interstitially incorporated Bi in amorphous TiB$_2$, initially placed in the largest voids and relaxed, averaged over sites / r²SCAN (remark: not checked against measurements; a learned potential made the glass; the glass settled further at some sites; an estimate, as the glass settled further at some sites) / E$_{sol}$ (ref. bulk Bi) 2.94 eV
Co [P63/mmc], C trapped at a vacancy, ferromagnetic, C next to 5 Co / RPBE (remark: rough, from a coarse k-mesh) / V$_{rel}$ 1.2 Å3
zinc-blende GaAs [F-43m], O on As's site next to S on As's site, charge +1, spin 1/2, about Cs symmetry, nucleus: S with 4 Ga at 2.44 to 2.50 Å, part of the defect, 2.5 Å from the atom with the most spin / r2SCAN on HSE06 geometries (remark: this charge is never the stable one) / e²Qq/h of ³³S 2.55 MHz / site spin magnetisation (Voronoi-cell integration) 0.063 electrons
wurtzite GaN with Be on 8.33% of the cation sites and Hf on 8.33% of the cation sites, stress-free, one quasi-random Ga40Be4Hf4N48 cell / r2SCAN+rVV10 / Ga effective coordination number 4.0 / mean bond distance of Ga to its bonded neighbours 1.947 Å / Be effective coordination number 4.0 / mean bond distance of Be to its bonded neighbours 1.828 Å / Hf effective coordination number 4.0 / mean bond distance of Hf to its bonded neighbours 2.030 Å
C at an interstitial site near the interface between (1$\bar{1}$00)-oriented 4H-SiC and its SiO$_2$ overlayer, 1.2 Å into the amorphous SiO2 from interface 2, bonded to 1 C + 3 Si at charge +2, bonded to 4 Si at charge -2, Fermi level at the VBM of 4H-SiC, against graphite / r²SCAN (remark: one site in one model; includes a wider rearrangement of the stack; its rebonding leaves an atom further out short of a bond; the defect moves or rebonds away from this site; its depth differs with its charge; not checked against measurements) / E$_f$ (q = +2) 1.88 eV
Mn solute at the Σ9 (221)[1$\bar{1}$0] STGB in fcc Rh, occupying Rh lattice sites, 2.31 solutes per nm² / PBEsol + Landauer transport (remark: the same calculation in r2SCAN missed its lab check on pure metals' clean boundaries; what a magnetic solute adds depends strongly on the functional; may not be converged) / additional specific resistance due to the solute 0.065 fΩ m² / resistance-area product 0.473 fΩ m² / mean reflection coefficient for electrons 51.5 % / G/A (Landauer) 1.089 ×10¹⁵ S/m²
polar orthorhombic Hf$_{0.25}$Zr$_{0.75}$O$_2$ (space group 29) with cation-site Al at 6.25% and compensating O vacancies on 1.56% of the O sublattice, mechanically free, single Zr$_{23}$Hf$_7$Al$_2$O$_{63}$ SQS, monodomain, long axis as 1, polarization as 3, sign of P taken from the fluorite reference / GGA-PBEsol (remark: not checked against measurements) / d$_{31}$ -4.5 pm/V / d$_{32}$ -3.3 pm/V / d$_{15}$ -6.9 pm/V / d$_{24}$ 17.2 pm/V
shorted FeCAP made of (001)-oriented Pca21 Hf$_{0.5}$Zr$_{0.5}$O$_2$ and (100)-oriented, oxygen-terminated IrO$_2$ electrodes, 8 cation planes thick, ordered alloy, rutile IrO2 strained to fit the film, abrupt single-domain model, polarization counted from cubic fluorite, with 1 O removed for each outermost cation at its top interface, polarized away from the top interface / r2SCAN+rVV10 (remark: not checked against measurements; an electrode reconstructed) / bulk-normalized out-of-plane polarization at the film's midplane 83 %
CHCHCHCHCCH$_2$C + O → CHCCHCHCCH$_2$C + OH reaction with all species adsorbed on Ir(100) / harmonic transition-state theory on optB88-vdW//rev-vdW-DF2 (remark: the same calculation in rev-vdW-DF2 missed its lab check on barriers) / log10 of the forward rate constant in s⁻¹ at 200 °C, per site at unit coverages -0.4 / log10 of the forward rate constant in s⁻¹ at 300 °C, per site at unit coverages 2.0 / log10 of the forward rate constant in s⁻¹ at 400 °C, per site at unit coverages 3.7 / log10 of the backward rate constant in site⁻¹ s⁻¹ at 300 °C and unit coverages -3.5
diamond cubic Si [Fd-3m], Pd on Si's site next to interstitial H, in its lowest form at each charge / DD-r2SCAN (remark: the spin is unsure) / (0/-1) defect level above the top of the valence band 0.81 eV / pressure coefficient of ε(0/-1) − E$_V$ -6 meV/GPa / pressure coefficient of E$_C$ − ε(0/-1) -11 meV/GPa
sphalerite-type CdTe, tantalum substitutional on cadmium (TaCd), overall spin moment 0 μB when the defect charge is +3, 1 μB when it is +2 / DD-r2SCAN + one-dimensional multiphonon theory with HSE06 coupling (remark: other routes probably dominate; such values missed their lab check badly, and real capture can be far faster) / direct non-radiative multiphonon capture cross-section for holes at room temperature, defect initially in charge state +2 6.5e-23 cm²
zinc-blende InP [F-43m], C on P's site next to C on P's site, charge +1, spin 1/2, about Cs symmetry, nucleus: C with 1 C at 1.26 Å and 1 In at 2.35 Å, part of the defect, 4.14 Å from the atom with the most spin / r2SCAN on HSE06 geometries (remark: this charge is never the stable one; in a test radical the isotropic part was over 25% off the all-electron value) / isotropic ¹³C hyperfine coupling constant -5.32 MHz / dipolar part of the ¹³C hyperfine interaction, (A∥ − A$_{iso}$)/2 0.13 MHz
bare monoclinic WO3(001), ordered monolayer of the thiol C7H8S (R-SH → RS* + H*, R = benzyl, H* on a surface anion), 3.69 molecules per nm², 2 per cell / optB88-vdW on rev-vdW-DF2 geometries (remark: this kind of calculation missed its lab check; such changes were mostly too negative; protons moved, so the layer isn't quite the equation's product) / WF shift vs. uncoated substrate (flat-band vacuum-level step) -2.02 eV
amorphous oxide with a metal composition of In:Ga:Zn = 5:1:3, O atom (bonded to 4 In at 2.14 to 2.38 Å), quenched, defect-free, sample ID 5 / HSE06 on r2SCAN geometries (remark: such values missed their lab check; a learned potential made the glass) / ¹⁷O quadrupolar coupling constant C_Q 1.61 MHz
cubic Y$_2$O$_3$, copper substitutional on yttrium (CuY), 6-fold O-coordinated Y site, mean distance 2.28 Å, total magnetic moment 2 μB for q = 0 and 1 μB for q = -1, metastable configuration for q = 0 / HSE06 + one-dimensional multiphonon theory (remark: the carrier changes its orbital on the way; the host also self-traps holes; from an extrapolated curve; near or past the s-wave limit, so it only shows fast capture; such values missed their lab check badly, and real capture can be far faster) / direct non-radiative multiphonon capture cross-section for holes at room temperature, defect initially in charge state -1 3e-14 cm² / direct non-radiative multiphonon capture cross-section for holes at 150 K, defect initially in charge state -1 6.3e-14 cm² / direct non-radiative multiphonon capture cross-section for holes at 450 K, defect initially in charge state -1 1.9e-14 cm² / nonradiative hole capture coefficient at room temperature, direct multiphonon emission, for a centre initially in charge state -1 2.1e-07 cm³/s / activation energy of the hole capture cross section near 300 K for charge state -1 -0.03 eV
interstitially incorporated Ni in amorphous La$_2$O$_3$, q = +2, mean over supercells / PBEsol on r2SCAN geometries (remark: not checked against measurements; a learned potential made the glass; may be too low, as a lower state was found) / diffusion barrier for 10 Å of travel starting at the global-minimum site 2.67 eV